formula  symmetry  system  method  distance from the P atom to its nearest neighbour, Zn (charge 0) [Å]  displacement of the P atom from the lattice site (charge 0) [Å]
cubic MgZn<sub>7</sub>Se<sub>8</sub>  F-43m  P at the Se position (P<sub>Se</sub>), ordered-alloy host, Wyckoff position 16e, coordinated by 3 Zn and 1 Mg (mean bond length 2.47 Å)  DFT-r2SCAN  2.31  0.14